Q: What does r2SCAN+rVV10 give for orthorhombic NH4CdBr3 (space group Pnma)?
A: The hole mass (along a) is 1.3 m_e, the hole mass (along b) is 1.9 m_e and the hole mass (along c) is 16 m_e.

Task: estimate the r2SCAN result for monoclinic KCu(HSeO3)2Cl (space group P2/c).
Answer: hole mass (along b) 0.78 m_e

Q: What does r2SCAN give for Rb2KPaF8 (space group I-4m2)?
A: The hole mass (in the ab plane) is 29 m_e.

Task: estimate the r2SCAN result for tetragonal Ba2GdO3Br (space group P4/nmm).
Answer: hole mass (in the ab plane) 1.4 m_e and hole mass (along c) 44 m_e

Q: What does r2SCAN give for Ba2ThO4 (space group Pbam)?
A: The hole mass (along a) is 4.7 m_e, the hole mass (along c) is 7.7 m_e and the hole mass (along b) is 8.2 m_e.

Task: estimate the r2SCAN result for trigonal Ac3CuGa2O9 (space group P-3m1).
Answer: hole mass (in the ab plane) 1.1 m_e and hole mass (along c) 11 m_e

Task: estimate the r2SCAN result for tetragonal PrCdSbO (space group P4/nmm).
Answer: hole mass (in the ab plane) 0.27 m_e and hole mass (along c) 2.0 m_e

Q: What does r2SCAN+rVV10 give for orthorhombic Al2S3 (space group Cmc21)?
A: The hole mass (along b) is 0.65 m_e, the hole mass (along a) is 2.5 m_e and the hole mass (along c) is 3.9 m_e.

Q: What does r2SCAN give for monoclinic BiOF (space group P21/c)?
A: The hole mass (along b) is 1.7 m_e, the hole mass (at 13° from a) is 2.2 m_e and the hole mass (at 13° from the normal to the ab plane) is 5.1 m_e.

Q: What does r2SCAN+rVV10 give for RbBiTe2 (space group R-3m)?
A: The hole mass (in the ab plane) is 0.90 m_e and the hole mass (along c) is 11 m_e.

Q: What does r2SCAN+rVV10 give for monoclinic Tl3ScNp2Te6 (space group C2/m)?
A: The hole mass (at 8° from [10−1]) is 0.22 m_e, the hole mass (at 13° from [101]) is 0.40 m_e and the hole mass (along b) is 0.64 m_e.

Q: What does r2SCAN give for Ag2Sc2PaS6 (space group C2/m)?
A: The hole mass (at 2° from a) is 6.6 m_e and the hole mass (along b) is 6.9 m_e.

Task: estimate the r2SCAN+rVV10 result for C12H9BrN2O2S (space group P-1).
Answer: hole mass (at 7° from [01−1]) 1.7 m_e, hole mass (at 7° from [011]) 3.5 m_e and hole mass (at 3° from the normal to the bc plane) 28 m_e

Task: estimate the r2SCAN result for trigonal Mg3As2.
Answer: hole mass (in the ab plane) 1.4 m_e and hole mass (along c) 0.13 m_e

Q: What does r2SCAN give for monoclinic KCON5 (space group P21/c)?
A: The hole mass (along b) is 8.4 m_e, the hole mass (at 22° from the normal to the bc plane) is 11 m_e and the hole mass (at 5° from [10−1]) is 40 m_e.

Q: What does r2SCAN+U give for triclinic Li3V(PO4)2 (space group P-1)?
A: The hole mass (at 4° from [1−10]) is 14 m_e.

Q: What does r2SCAN+rVV10 give for triclinic C8H10BLiO10 (space group P-1)?
A: The hole mass (at 14° from the normal to the ac plane) is 16 m_e and the hole mass (at 14° from [101]) is 34 m_e.

Task: estimate the r2SCAN result for monoclinic KCuGaF6 (space group P21/c).
Answer: hole mass (along b) 35 m_e and hole mass (along a) 35 m_e

Task: estimate the r2SCAN result for CsBa2PuO6 (space group P21/c).
Answer: hole mass (along b) 1.3 m_e, hole mass (at 12° from a) 2.1 m_e and hole mass (at 12° from the normal to the ab plane) 3.8 m_e

Task: estimate the r2SCAN+U result for rhombohedral Sr3GdCoO6 (space group R-3c).
Answer: hole mass (in the ab plane) 2.7 m_e and hole mass (along c) 2.5 m_e

Task: estimate the r2SCAN result for trigonal SmGdO2S (space group P3m1).
Answer: hole mass (in the ab plane) 0.92 m_e and hole mass (along c) 4.2 m_e

Task: estimate the r2SCAN+rVV10 result for PtTiS4 (space group C2/m).
Answer: hole mass (at 2° from a) 0.36 m_e, hole mass (along b) 2.1 m_e and hole mass (at 2° from the normal to the ab plane) 3.9 m_e

Task: estimate the r2SCAN+U result for Cs2MnO4 (space group Cc).
Answer: hole mass (at 15° from [10−1]) 7.9 m_e, hole mass (along b) 22 m_e and hole mass (at 22° from the normal to the bc plane) 27 m_e

Task: estimate the r2SCAN+rVV10 result for C6H5CuOS (space group P212121).
Answer: hole mass (along a) 0.46 m_e, hole mass (along b) 2.2 m_e and hole mass (along c) 24 m_e

Q: What does r2SCAN give for NaGeH (space group P21/m)?
A: The hole mass (at 8° from the normal to the ab plane) is 0.10 m_e, the hole mass (along b) is 0.88 m_e and the hole mass (at 8° from a) is 2.8 m_e.

Task: estimate the r2SCAN+rVV10 result for triclinic C10H12O3N2 (space group P1).
Answer: hole mass (at 6° from a) 4.8 m_e, hole mass (at 7° from the normal to the ac plane) 15 m_e and hole mass (at 13° from c) 22 m_e

Task: estimate the r2SCAN result for tetragonal MgCN2 (space group I-42d).
Answer: hole mass (in the ab plane) 6.9 m_e and hole mass (along c) 2.2 m_e

Task: estimate the r2SCAN+rVV10 result for monoclinic K3TlPu2Se6 (space group C2/m).
Answer: hole mass (at 11° from a) 1.6 m_e, hole mass (along b) 2.5 m_e and hole mass (at 11° from the normal to the ab plane) 12 m_e

Task: estimate the r2SCAN+U result for orthorhombic Sr4Mn3O10 (space group Cmce).
Answer: hole mass (along a) 9.3 m_e and hole mass (along c) 28 m_e

Task: estimate the r2SCAN+rVV10 result for monoclinic ScSbSe3 (space group P21/m).
Answer: hole mass (at 29° from a) 0.35 m_e, hole mass (at 29° from the normal to the ab plane) 0.61 m_e and hole mass (along b) 1.1 m_e

Task: estimate the r2SCAN+rVV10 result for trigonal Sc3SBr4Cl3 (space group P3m1).
Answer: hole mass (in the ab plane) 2.6 m_e and hole mass (along c) 6.5 m_e

Task: estimate the r2SCAN result for orthorhombic YZn3As3 (space group Ama2).
Answer: hole mass (along b) 0.18 m_e, hole mass (along c) 0.49 m_e and hole mass (along a) 1.0 m_e